In-Ga-O in the amorphous phase (In:Ga at. ratio 1:1), In atom (bonded to 6 O at 2.07 to 2.32 Å), quenched, defect-free, sample ID 5; r²SCAN (remark: such values missed their lab check, which had only other elements; a learned potential made the glass); quadrupole coupling C_Q of ¹¹⁵In: -280 MHz; field-gradient asymmetry η: 0.64
low-density a-InGaZnO4 model with ρ = 5.24 g·cm⁻³, In atom (bonded to 5 O; 3.43 Å from the defect) at an O vacancy with one H 4.2 Å away (charge -1; as H on metal; the missing O was bonded to 2 In and 1 Zn; the metals nearest to the vacant site are In at 1.6 Å, In at 1.8 Å, Zn at 2.2 Å, Zn at 2.6 Å and In at 3.4 Å); HSE06 on r2SCAN geometries (remark: such values missed their lab check, which had only other elements; a learned potential made the glass; metals trap two of the electrons, and in HSE06 such forms are almost never as stable as charge +1); quadrupole coupling C_Q of ¹¹⁵In: 110 MHz
amorphous In-Ga oxide (In:Ga = 2:1), In atom (bonded to 6 O; 3.97 Å from the defect) at interstitial H (charge +1; as a hydroxyl; nearest metals In at 2.6 Å, In at 2.8 Å, In at 2.8 Å, Ga at 3.3 Å and In at 3.6 Å); LAK on r2SCAN geometries (remark: such values missed their lab check, which had only other elements; a learned potential made the glass); quadrupole coupling C_Q of ¹¹⁵In: -352 MHz
In-Zn-O in the amorphous phase (In:Zn at. ratio 1:2), In atom (bonded to 6 O; 2.59 Å from the defect) at interstitial H (charge -1; as a hydroxyl; nearest metals In at 2.5 Å, In at 2.6 Å, In at 2.8 Å, In at 2.9 Å and In at 3.3 Å); HSE06 on r2SCAN geometries (remark: such values missed their lab check, which had only other elements; a learned potential made the glass; metals trap two of the electrons, and in HSE06 such forms are almost never as stable as charge +1; includes a lasting rearrangement of the glass; the sign means little, as η is near 1); quadrupole coupling C_Q of ¹¹⁵In: -165 MHz